| compound | space group | case | functional | remark | result |
|---|---|---|---|---|---|
| Ir_Sc in Al3Sc(111) (Al/Sc-terminated, site depth 4.9 Å) | - | - | BEEF-vdW on rescaled rev-vdW-DF2 geometries | the same calculation in rev-vdW-DF2 missed its lab check on pure metals | substitution energy of Ir for Sc relative to bulk Ir and bulk Sc 1.29 eV |
| amorphous InGaZnO4 quenched at 270 K/ps | - | Zn atom (bonded to 4 O; 3.94 Å from the defect) at interstitial H (charge +1; as a hydroxyl; nearest metals Ga at 2.3 Å, Ga at 2.7 Å, Zn at 2.7 Å, In at 2.8 Å and Zn at 3.0 Å) | LAK on r2SCAN geometries | such values missed their lab check; a learned potential made the glass | C_Q(⁶⁷Zn) -24.8 MHz |
| α-quartz SiO2 | P3221 | interstitial Fe, net spin 3 μB at charge +1 and 4 μB at charge 0, in a metastable form at charge +1 | DD-r2SCAN | one vibration describes it poorly; such values missed their lab check | Huang–Rhys factor in charge state +1, starting from the geometry of charge state 0 74; effective vibrational energy ħΩ of the charge +1 state along the +1/0 configuration coordinate 49 meV; effective vibrational energy ħΩ of the charge 0 state along the +1/0 configuration coordinate 24 meV; FWHM at 0 K of the luminescence from hole capture by a centre of charge 0 0.53 eV |
| 4H-SiC | P63mc | As on Si's site next to Mg on Si's site, 4H polytype, charge +1, Cs symmetry, local vibrational mode: the 3rd highest of 4, mostly of atoms other than the defect's Mg, in a phonon gap | HSE06 at r2SCAN's lattice | its lab check passed, but had no case like this | harmonic vibrational wavenumber 651 cm⁻¹ |
| clean NiSi(010) slab (Miller indices referred to the Pnma cell with b shortest) | - | Cl atom (bonded to Si of the surface) of reacted SiCl2 (split into ClSi (on Ni and Si) and Cl (on Si)), θ = 0.89 nm⁻² | r2SCAN ΔSCF on r2SCAN+rVV10 geometries | not checked against measurements; the thin slab distorts; the surface is metastable, as it has a lower form; other products may be lower | chemical shift of the chlorine 2p3/2 binding energy relative to chlorine bonded to silicon in SiCl2 vapour, corrected by adding the work function of the adsorbate-free surface -2.82 eV; Cl 2p3/2 BE shift, initial-state part (adsorbate-free surface WF added, reference: Cl bonded to Si in gas-phase SiCl2) -0.33 eV; Cl 2p3/2 BE shift due to final-state effects, referenced to Cl bound to Si in SiCl2 vapor (WF of the adsorbate-free surface added to the BE) -2.49 eV |
| one excess Sn atom in methyl-terminated silicate glass (SiCOH) having 2 methyl groups per 3 Si atoms | - | charge state 0, averaged over cells | r2SCAN | not checked against measurements; the glass is a bond-switching model | activation barrier for moving 10 Å from the ground-state site 2.17 eV |
| a-InZnO (In:Zn = 1:1) | - | mean spectrum of 8 random O atoms, quenched sample no. 1, free of defects, convolved with a 1 eV broadening function, energies calibrated on the observed peak of ZnO | r2SCAN with a full core hole | not checked against measurements; a learned potential made the glass | peak absorption cross section at the oxygen K edge (1st peak out of 2) 0.85 Mb; O K-edge absorption cross section at the 2nd of 2 peaks 0.74 Mb |
| Al(N(CH3)2)3Cl* → Al(N(CH3)2)3* + Cl* on the Al/Ni-terminated NiAl(110) surface | - | - | rev-vdW-DF2 | this method puts whole depositions too far uphill | energy change of the surface reaction, each species adsorbed on its own -0.12 eV |
| thermal atomic layer deposition of Ru on Ru(0001) using Ru(CH2CHCHCH2)(CO)3, NH3 and H2, pulsed in that order | - | doses: 10 Pa for 2 s then 100 Pa for 10 s then 100 Pa for 10 s, with 5 s purges | a mean-field microkinetic model on r2SCAN+rVV10//rev-vdW-DF2 (worse than guessing on published processes) | this model missed its lab check; the precursor already loosens a ligand as it lands; the model has no sink for the precursor's carbon, so any that stays limits growth; no growth of Ru, with solid C favoured; that may be false, as this functional puts deposition too far uphill | net growth per cycle (GPC) of Ru at 200 °C 0.00 atoms/nm²; net growth per cycle (GPC) of Ru at 300 °C 0.00 atoms/nm² |
| surface decomposition of WO2Cl* to WOCl* + O* on the Si termination of tetragonal-phase WSi2(112) | - | - | harmonic transition-state theory on rev-vdW-DF2 | this method missed its lab check on barriers; the surface itself rearranges; the saddle has no imaginary mode on a rigid slab | log10 k_b (s⁻¹ per site, unit coverages) at 300 °C 3.4 |
| corundum (alumina) | - | Zn replacing Al next to C replacing Al, charge 0, C1 symmetry, local vibrational mode: the 2nd highest of 3 | HSE06 at r2SCAN's lattice | its lab check passed, but had no case like this | harmonic vibrational wavenumber 1404 cm⁻¹ |
| a parallel bilayer of MoS2 in AbA BcB stacking | - | at +4% biaxial strain, sites lettered from the bottom, anions in capitals | r2SCAN+rVV10 | not checked against measurements | bottom-to-top interlayer electron transfer Δn 2.16 ×10¹² cm⁻² |